First-principles data

alpha-arsenic telluride, point defect Cr$_{\mathrm{Te}}$ (site 3 of 3), 1-in-18 replacement by MS2 (remark: doubtful: the moment doesn't fit the electron count, so bands are partly filled on this k-mesh) → total spin moment m$_{s}$ of the cell 3 μ_B, highest spin magnetic moment among all atomic sites 3.173 μ_B
γ-CuMoO4 [P-1], F substituting for O (site 6 of 12), 1 in 24 by SOGGA → total spin moment m$_{s}$ of the cell 3 μ_B, highest spin magnetic moment among all atomic sites 0.553 μ_B
Ga4TeS3 [P3m1], neutral Te-on-Ga antisite (site 4 of 4), 32-atom cell by rVV10 → total spin moment m$_{s}$ of the cell 0.984 μ_B, highest spin magnetic moment among all atomic sites 0.176 μ_B
Sr2MgMoO6 [P-1], H substituting for O (site 1 of 3), 1 in 24 by DD-RSH-CAM (remark: doubtful) → total spin moment m$_{s}$ of the cell 1 μ_B
thallium manganese aluminum fluoride TlMnAlF$_{6}$ [#149], neutral point defect H$_{\mathrm{i}}$, periodic cell with 27 atoms by PBEsol+U → total spin moment m$_{s}$ of the cell 14 μ_B, highest spin magnetic moment among all atomic sites 4.692 μ_B
orthorhombic magnesium silicon nitride, point defect Au$_{\mathrm{Si}}$, with 6.25% gold by LDA → total spin moment m$_{s}$ of the cell 3 μ_B, highest spin magnetic moment among all atomic sites 0.753 μ_B
CuIn5S4Se4 [P-42m], neutral In vacancy (next to 4 Se), 28-atom cell by r2SCAN+D3(BJ)-ATM (remark: doubtful: the moment doesn't fit the electron count, so bands are partly filled on this k-mesh) → total spin moment m$_{s}$ of the cell 2.615 μ_B, highest spin magnetic moment among all atomic sites 0.369 μ_B
LiF$_{2}$H [#166], point defect S$_{\mathrm{F}}$, 1-in-16 replacement by WC → total spin moment m$_{s}$ of the cell 1 μ_B, highest spin magnetic moment among all atomic sites 0.461 μ_B
Cs$_{2}$Al$_{2}$As$_{2}$O$_{9}$ [#2], point defect Sn$_{\mathrm{As}}$, 1-in-8 replacement by MGGAC → total spin moment m$_{s}$ of the cell 1.006 μ_B, highest spin magnetic moment among all atomic sites 0.758 μ_B
Al$_{5}$P$_{3}$AsSb [#160], point defect Te$_{\mathrm{P}}$ (site 2 of 3), 1-in-12 replacement by LDA (remark: doubtful) → total spin moment m$_{s}$ of the cell 0.000 μ_B, highest spin magnetic moment among all atomic sites 0.000 μ_B
La$_{4}$NS$_{3}$Cl$_{3}$ [#186], point defect Ge$_{\mathrm{N}}$, 1-in-4 replacement by r2SCAN → total spin moment m$_{s}$ of the cell 1 μ_B, highest spin magnetic moment among all atomic sites 0.365 μ_B
MgIn2O4 [Imma], Cd substituting for In (6-fold site), 1 in 8 by r2SCAN+rVV10 → total spin moment m$_{s}$ of the cell 1 μ_B, highest spin magnetic moment among all atomic sites 0.175 μ_B
scandium zinc chromium oxide ScZnCrO$_{4}$ [#74], point defect F$_{\mathrm{O}}$ (next to 2 Cr, 1 Sc and 1 Zn), 1-in-16 replacement by r2SCAN (remark: doubtful) → total spin moment m$_{s}$ of the cell 0.009 μ_B, highest spin magnetic moment among all atomic sites 3.133 μ_B
indium gallium aluminum nitride InGa$_{3}$Al$_{2}$N$_{6}$ [#3], neutral point defect V$_{\mathrm{Ga}}$ (site 2 of 2), periodic cell with 24 atoms by PBEsol (remark: doubtful: it relaxed to a cell whose proportions differ from the given one's by over 8%) → total spin moment m$_{s}$ of the cell 3 μ_B, highest spin magnetic moment among all atomic sites 0.465 μ_B
Rb2OsF2Cl4 [C2/m], neutral Rb vacancy, 36-atom cell by r2SCAN → total spin moment m$_{s}$ of the cell 9 μ_B, highest spin magnetic moment among all atomic sites 1.253 μ_B
cesium tin gallium fluoride CsSnGaF$_{6}$ [#1], neutral point defect V$_{\mathrm{F}}$ (site 2 of 6), periodic cell with 27 atoms by r2SCAN → total spin moment m$_{s}$ of the cell 1 μ_B
In2AlN3 [R3], neutral Al vacancy (site 2 of 2), 24-atom cell by PBEsol+D3(BJ) (remark: doubtful: the moment doesn't fit the electron count, so bands are partly filled on this k-mesh) → total spin moment m$_{s}$ of the cell 2.88 μ_B, highest spin magnetic moment among all atomic sites 0.652 μ_B
Pd-Ni compound Pd$_{7}$Ni [#225], neutral point defect H$_{\mathrm{i}}$, periodic cell with 32 atoms by r2SCAN+rVV10 (remark: doubtful) → total spin moment m$_{s}$ of the cell 12.79 μ_B
iridium indium bismuth oxide IrIn$_{2}$BiO$_{8}$ [#65], neutral point defect O$_{\mathrm{i}}$, periodic cell with 24 atoms by mBEEF (remark: not the ground state) → total spin moment m$_{s}$ of the cell 4 μ_B, highest spin magnetic moment among all atomic sites 1.069 μ_B
copper metasilicate [#51], point defect Li$_{\mathrm{Si}}$, with 25% lithium by rVV10 (remark: not the ground state) → total spin moment m$_{s}$ of the cell 3.064 μ_B, highest spin magnetic moment among all atomic sites 0.471 μ_B
potassium tantalate [#221], point defect Ga$_{\mathrm{Ta}}$, 1-in-8 replacement by PBEsol (remark: doubtful: the moment doesn't fit the electron count, so bands are partly filled on this k-mesh) → total spin moment m$_{s}$ of the cell 1.333 μ_B, highest spin magnetic moment among all atomic sites 0.095 μ_B
ilmenite-type zinc metasilicate [#148], point defect B$_{\mathrm{Si}}$, 1-in-8 replacement by PBEsol → total spin moment m$_{s}$ of the cell 1 μ_B, highest spin magnetic moment among all atomic sites 0.182 μ_B
plutonium monobismuthide [#225], point defect W$_{\mathrm{Pu}}$, 1-in-16 replacement by r2SCAN (remark: doubtful) → total spin moment m$_{s}$ of the cell 78.18 μ_B
half-Heusler TiPtGe [#216], point defect Cr$_{\mathrm{Ge}}$, 1-in-8 replacement by PBEsol → total spin moment m$_{s}$ of the cell 2 μ_B, highest spin magnetic moment among all atomic sites 2.649 μ_B
aluminum vanadate [#216], point defect Ge$_{\mathrm{Al}}$, with 25% germanium by EV93 → total spin moment m$_{s}$ of the cell 1.001 μ_B, highest spin magnetic moment among all atomic sites 0.249 μ_B
Co4Ga3Sn [R-3m], Si substituting for Sn, 1 in 4 by PBEsol (remark: doubtful) → total spin moment m$_{s}$ of the cell 6.911 μ_B
VBr$_{2}$I [#63], point defect Se$_{\mathrm{Br}}$, 1-in-16 replacement by r2SCAN+D3(BJ)-ATM → total spin moment m$_{s}$ of the cell 15 μ_B, highest spin magnetic moment among all atomic sites 1.946 μ_B
α-cristobalite germanium dioxide, point defect Sb$_{\mathrm{Ge}}$, 1-in-8 replacement by r2SCAN+rVV10 → total spin moment m$_{s}$ of the cell 1 μ_B, highest spin magnetic moment among all atomic sites 0.224 μ_B
CuTa2O6 [Immm], Li substituting for Cu (site 2 of 2), 1 in 4 by r2SCAN → total spin moment m$_{s}$ of the cell 2 μ_B, highest spin magnetic moment among all atomic sites 0.676 μ_B
Rb$_{4}$CuSi$_{2}$O$_{7}$ [#2], neutral point defect V$_{\mathrm{Rb}}$ (11-fold site), periodic cell with 28 atoms by PBEsol → total spin moment m$_{s}$ of the cell 1 μ_B, highest spin magnetic moment among all atomic sites 0.266 μ_B
Sc2GeSb2Te7 [P-3m1], Bi substituting for Te (next to 3 Sc), 1 in 21 by r2SCAN+rVV10 (remark: doubtful: the moment doesn't fit the electron count, so bands are partly filled on this k-mesh) → total spin moment m$_{s}$ of the cell 0.777 μ_B, highest spin magnetic moment among all atomic sites 0.150 μ_B
ordered In$_{2}$S$_{1.5}$Se$_{1.5}$ [#8], neutral point defect V$_{\mathrm{In}}$ (site 1 of 4), periodic cell with 30 atoms by r2SCAN → total spin moment m$_{s}$ of the cell 1 μ_B, highest spin magnetic moment among all atomic sites 0.396 μ_B